Simulation summary

crystal & symmetry & system & method & remark & result \\
\hline
interstitial H near the interface of HfO2 on GaN(0001) & - & 4.6 Å into the amorphous HfO2 from interface 2, the N face, (000-1), of GaN against HfO2, bonded to 1 O at charge +1, bonded to 3 Hf at charge -1 & HISS & one site in one model; the H stays a proton, with its electrons on the stack's own atoms; the same calculation in HSE06 missed its lab check & effective correlation energy U (charge 0) -2.52 eV \\
a shorted capacitor of polar (Pca21) Hf0.5Zr0.5O2 (001) between Si-ended CoSi2(001) electrodes & - & 8 cation planes thick, ordered alloy, fluorite-type CoSi2 strained to fit the film, abrupt single-domain model, polarization counted from cubic fluorite, with 1/2 O added for each outermost cation at its top interface, polarized toward the top interface, at the interface that the polarization points toward & r2SCAN+rVV10 & not checked against measurements; the electrode is strained by up to 5.1% & areal density of contacts from the film's Hf to the electrode's Si 15.1 per nm²; shortest length of contacts from the film's Hf to the electrode's Si 3.06 Å; mean length of contacts from the film's Hf to the electrode's Si 3.19 Å \\
reaction SiCl4* → SiCl3* + Cl* on Ni-terminated δ-Ni2Si(100) (axes b < a < c) precovered with 5.7 Cl per nm² & - & 1.05 nm² of surface per periodic cell & RPBE//rev-vdW-DF2 & DFT didn't follow the whole path; the reactant is unbound in this method, so this means little & activation barrier from the adsorbed reactant 1.26 eV \\
the reaction TiBr4* → TiBr3* + Br* on Si-terminated C54-TiSi2(111) precovered with 5.9 I per nm² & - & 1.36 nm² cell & harmonic transition-state theory on RPBE//rev-vdW-DF2 & the layer has a lower arrangement that the search missed; the layer rearranges into a higher form than its reference, and a lower one may exist; any barrier to entering the layer is left out; only an estimate, as no saddle converged; may be too fast, as any rise to the separated fragments isn't counted & log10 of the reaction probability per collision from the gas (300 °C, if the layer doesn't block it) -14.0 \\
RuSi & Pm-3m & vacancy-mediated tantalum diffusion, replacing silicon, with a silicon-site vacancy as its partner & optB86b-vdW on r2SCAN geometries & not checked against measurements; activation energies built on it missed their lab check & migration barrier (in all three dimensions) 4.23 eV; top of the highest hop in which the guest moves (above the lowest guest-vacancy pair) 4.23 eV \\
breaking of the Si-O bond of Si(OH)3-OH by acid hydrolysis with H3O⁺ as the aqueous etchant & - & 1 further explicit water, etchant at 1 mol/L, associative path & LC-ωPBE-D3(BJ)/SMD//B3LYP-D4 & this method missed its lab check; with so few waters the barrier may be far off & Gibbs energy barrier at 25 °C (largest rise from the reactants or any minimum reached first) 59.3 kJ/mol; log10 of the Eyring rate per bond in s⁻¹ (25 °C, 1 mol/L of etchant) 2.4 \\
2nd intermediate of H3O⁺-mediated acid hydrolysis of the Si–N bond of Si(NH2)2(OH)–NHSiH3 (cluster model, silicon nitride) in aqueous solution & - & 4 further explicit waters, etchant at 1 mol/L, associative path; at this point: adduct & B3LYP-D4/C-PCM & - & Si-N distance (bond to the leaving group) 1.737 Å \\
Si(100)-(2×1), with one F on each dimer atom & - & reacted hexafluorobutadiene (split into C4F5 (on Si) and F (on Si)), coverage 0.85 per nm² & r2SCAN on r2SCAN+rVV10 geometries & other products may be lower & shift of the vacuum level by the adsorbate (relative to the adsorbate-free surface) -0.37 eV \\
hafnium- and carbon-doped cubic rocksalt Al0.75Sc0.25N (4.17% of cation sites and 4.17% of anion sites, respectively) & - & no applied stress, one SQS realization with cell contents Al34Sc12Hf2C2N46 & DFT (r2SCAN) & not checked against measurements & lattice constant a 4.213 Å \\
bare α-Al2O3(0001) & - & F atom (bonded to C, and to Al of the surface) of intact adsorbed CH2F2, coverage 0.73 per nm² & r2SCAN on r2SCAN+rVV10 geometries & - & Bader charge of F (ground state) -0.70 e; Bader charge of F (with the core hole, counting its charge) 0.02 e; adsorbate's gain of Bader electrons with the core hole (which overstates the charge transfer) 0.13 \\
SiO2/Si(001) stack & - & added Br atom (bonded to 1 Si at 2.20 Å; 2.7 Å into the amorphous SiO2 from the interface) at a Si dangling bond (backed by three O) with added Br (charge 0; 2.9 Å into the amorphous SiO2 from the interface) in a stack & hybrid DFT (HSE06) & one small model of the interface & intrinsic-atomic-orbital (IAO) charge of Br (ground state) -0.21 e \\
clean GaAs (110) & - & reaction Zn(CH3)2(g) → ZnCH3* + CH3* (dissociative adsorption; ZnCH3 goes to the As atom and CH3 to the Ga atom) at two top atoms that face each other across a trough (bare Ga and bare As), cell cross-section 1.35 nm² parallel to the surface & ωB97M-V//r2SCAN+rVV10 & not checked against measurements & adsorption energy before reaction (negative if bound) -0.68 eV; reaction energy (from the separated reactants to the product) -0.88 eV \\
HCOOH* → HCO* + OH* on Ru(10-15) precovered with 8.9 O atoms/nm² & - & 1.35 nm² of surface per periodic cell & harmonic transition-state theory on optB88-vdW//rev-vdW-DF2 & the same calculation in rev-vdW-DF2 missed its lab check on clean surfaces' barriers; the barrier may be too high, as the path starts above the reactants' lowest state; the layer rearranges into a higher form than its reference, and a lower one may exist; the search may have missed a lower arrangement of the layer; any barrier to entering the layer is left out & log10 of the reaction probability per collision from the gas (300 °C, if the layer doesn't block it) -6.3 \\
the aqueous cleavage of the Si-Ge bond of Si(GeH3)2(OH)-GeH3 (a cluster model of SiGe) by NH2O⁻ & - & 3 further explicit waters, etchant at 1 mol/L, associative path & PBE0-D3(BJ)/SMD//B3LYP-D4 & this method missed its lab check; ωB97M-V's barriers for Ge and SiGe are far above those from measured etch rates & Gibbs energy barrier at 25 °C (largest rise from the reactants or any minimum reached first) 45.4 kJ/mol; log10 of the Eyring rate per bond in s⁻¹ (25 °C, 1 mol/L of etchant) 4.8 \\
reaction SiH3CH3* → SiH2CH3* + H* on Si-terminated tetragonal MoSi2(112) precovered with 3.6 (Cp) per nm² & - & 1.65 nm² of surface per periodic cell & harmonic transition-state theory on RPBE//rev-vdW-DF2 & the layer rearranges into a higher form than its reference, and a lower one may exist; the search may have missed a lower arrangement of the layer; the reactant is unbound in this method, so this means little & log10 of the forward rate constant in s⁻¹ (200 °C) -5.7; log10 of the forward rate constant in s⁻¹ (300 °C) -2.7; log10 of the forward rate constant in s⁻¹ (400 °C) -0.7 \\
Co at the Σ5 (001) twist grain boundary in fcc Ir & - & one impurity atom per 0.74 nm² & DFT (r2SCAN) & not checked against measurements & free-surface segregation energy from a substitutional site in bulk Ir (negative if bound) (solute at its most stable site on either fracture surface) -0.25 eV \\